Formula & Space group & Case & Method & Zinc–carbon separation for the 3rd to 4th closest neighbouring carbon atoms [Å] & Radial force constant per pair for the 3rd to 4th shortest Zn–C distances [eV/Å²] & Zn–Si distance to the 2nd nearest Si atom [Å] & Bond-stretching force constant between zinc and its 2nd closest silicon atom [eV/Å²] \\
\hline
4H-SiC & P63mc & interstitial Zn, 4H polytype, neutral & r2SCAN meta-GGA & 2.11 & 4.0 & 2.26 & 9.7 \\